Computed values

Crystal  Symmetry  Case  Method  Result
CoMn$_2$O$_5$  P2$_1$, monoclinic  -  r²SCAN+U  ρ 5.07 g/cm3; energy relative to competing phases 61 meV/atom
BiFeO$_6$Sr$_2$  P2$_1$/c, monoclinic  -  r²SCAN+U  highest magnetic moment on any atom 3.95 μ_B; saturation magnetization 0.00 T; magnetic energy difference ΔE = E$_{other}$ − E$_{FM}$ (lowest-energy other order) -80.3 meV per magnetic atom
TcN  Pm-3m  (110) surface  r2SCAN meta-GGA  γ$_{surf}$ 1.61 J/m^2
Ga$_2$N$_3$Si  C2/m, monoclinic  -  r2SCAN meta-GGA  ρ 4.96 g/cm3; energy relative to competing phases 129 meV/atom; cohesive energy E$_c$ 4.85 eV per atom